Crystal  Space group  Method  Positron lifetime in the perfect crystal [ps]
tetragonal lithium gallium oxide (LiGaO2)  P41212  two-component LDA  181
monoclinic arsenic (As)  P2/m  two-component LDA  268